- a-In2O3, O atom (of a hydroxyl; neighbours In at 2.16 Å (which has 5 O), In at 2.43 Å (6 O), In at 2.44 Å (6 O); H at 0.978 Å; 0.98 Å from the defect) at interstitial H (charge -1; as a hydroxyl; nearest metals In at 2.7 Å, In at 2.7 Å, In at 2.8 Å, In at 3.0 Å and In at 3.1 Å): LAK on r2SCAN geometries (remark: such values missed their lab check; a learned potential made the glass; it may ionize in a larger cell; metals trap two of the electrons, and in HSE06 such forms are almost never as stable as charge +1) NQCC C_Q for ¹⁷O -6.40 MHz, EFG asymmetry parameter η 0.50
- hexagonal GaN, interstitial Ru (Ru(i)), spin magnetic moments of 1 and 0 μB in charge states +1 and 0, respectively, metastable in charge state 0: DD-r2SCAN (remark: one charge is never the lowest (negative U); the carrier changes its orbital on the way; from an extrapolated curve; such barriers missed their lab check, and real ones can be far lower) classical e⁻ capture barrier (CCD curve crossing, q_initial = +1) 0.30 eV, ΔE_b for e⁻ capture (Marcus), initial charge state +1 0.25 eV, classical activation energy for hole capture at charge 0, from the CC diagram 1.79 eV, Marcus hole-capture barrier, q = 0 0.95 eV